With r²SCAN+rVV10 with HSE06 band edges, we obtain for the point defect C$_{i}$ in 2H-MoS$_2$ [P6$_3$/mmc] (remark: a lower state may be missing) an E$_{ZPL}$ (electron capture, initial charge 0) of 0.79 eV, a lattice relaxation energy for electron capture by the 0 charge state of 0.45 eV, an average vibrational quantum for electron capture by a centre of charge 0 of 23 meV, a lower bound to the Huang-Rhys S factor for electron capture at a centre in charge state 0 of 19.9 and a classical electron capture barrier ΔE$_b$ (initial charge 0) of 0.06 eV.
Calculations on the point defect Cl$_{i}$ in ceria (CeO$_2$) [Fm$\bar{3}$m] with r²SCAN with HSE06 band edges (remark: a lower state may be missing) yield an E$_{ZPL}$ (electron capture, initial charge 0) of 2.43 eV, a lattice relaxation energy for electron capture by the 0 charge state of 0.66 eV, an average vibrational quantum for electron capture by a centre of charge 0 of 50 meV, a lower bound to the Huang-Rhys S factor for electron capture at a centre in charge state 0 of 13.1, a classical electron capture barrier ΔE$_b$ (initial charge 0) of 1.18 eV and a full width at half maximum of the emission band at room temperature for electron capture at charge 0 of 0.50 eV.
Calculations on Re on Zr's site in ZrO2 [P42/nmc] with HSE06 yield an E$_{ZPL}$ (electron capture, initial charge +2) of 2.91 eV, a lattice relaxation energy for electron capture by the +2 charge state of 0.96 eV, an average vibrational quantum for electron capture by a centre of charge +2 of 88 meV, a classical electron capture barrier ΔE$_b$ (initial charge +2) of 0.98 eV, a luminescence peak if a centre of charge +2 captures an electron radiatively of 1.94 eV and a full width at half maximum of the emission band at room temperature for electron capture at charge +2 of 0.71 eV.
Calculations on the point defect P$_{O}$ in LiNbO3-type LiTaO$_3$ with r²SCAN with HSE06 band edges (remark: this method missed its lab check on levels) yield a ZPL (h⁺ capture at q = -1) of 3.72 eV, a relaxation energy E$_{rel}$ (hole capture, initial charge -1) of 0.96 eV, an average phonon energy for hole capture in charge state -1 of 64 meV, a lower limit on the Huang–Rhys factor for hole capture by a center of charge -1 of 15.0, a classical barrier height E$_b$ for nonradiative h⁺ capture at q = -1 of 2.00 eV and a FWHM at room temperature of the luminescence from hole capture by a centre of charge -1 of 0.63 eV.
With r²SCAN with HSE06 band edges, we obtain for the point defect Re$_{Ga}$ in monoclinic Ga$_2$O$_3$ (at the 4i position with 6 O nearest neighbours at 2.00 Å on average) an E$_{ZPL}$ (electron capture, initial charge +2) of 2.38 eV, a lattice relaxation energy for electron capture by the +2 charge state of 0.81 eV, an average vibrational quantum for electron capture by a centre of charge +2 of 82 meV, a lower bound to the Huang-Rhys S factor for electron capture at a centre in charge state +2 of 9.9, a classical electron capture barrier ΔE$_b$ (initial charge +2) of 0.77 eV and a full width at half maximum of the emission band at room temperature for electron capture at charge +2 of 0.63 eV.
With r²SCAN with HSE06 band edges, we obtain for the point defect Mg$_{i}$ in BN [F$\bar{4}$3m] (remark: a lower state may be missing) a ZPL (h⁺ capture at q = +1) of 3.63 eV, a relaxation energy E$_{rel}$ (hole capture, initial charge +1) of 1.33 eV, an average phonon energy for hole capture in charge state +1 of 85 meV, a lower limit on the Huang–Rhys factor for hole capture by a center of charge +1 of 15.6, a classical barrier height E$_b$ for nonradiative h⁺ capture at q = +1 of 1.00 eV and a FWHM at room temperature of the luminescence from hole capture by a centre of charge +1 of 0.82 eV.
With DD-RSH-CAM, we obtain for the point defect Cu$_{C}$ in 4H-SiC (substitutional site 2a, coordination number 4 with Si ligands, mean bond length at the site 1.89 Å) (remark: a charge may not be stable; this method missed its lab check on levels) an E$_{ZPL}$ (electron capture, initial charge +2) of 1.82 eV, a lattice relaxation energy for electron capture by the +2 charge state of 0.52 eV, an average vibrational quantum for electron capture by a centre of charge +2 of 62 meV, a lower bound to the Huang-Rhys S factor for electron capture at a centre in charge state +2 of 8.4, a classical electron capture barrier ΔE$_b$ (initial charge +2) of 0.80 eV and a luminescence peak if a centre of charge +2 captures an electron radiatively of 1.29 eV.
Calculations on the point defect Si$_{i}$ in monoclinic As$_2$Se$_3$ with r²SCAN+rVV10 with HSE06 band edges (remark: a lower state may be missing) yield an E$_{ZPL}$ (electron capture, initial charge +2) of 1.20 eV, a lattice relaxation energy for electron capture by the +2 charge state of 0.39 eV, an average vibrational quantum for electron capture by a centre of charge +2 of 18 meV, a lower bound to the Huang-Rhys S factor for electron capture at a centre in charge state +2 of 22.3, a classical electron capture barrier ΔE$_b$ (initial charge +2) of 0.41 eV and a full width at half maximum of the emission band at room temperature for electron capture at charge +2 of 0.34 eV.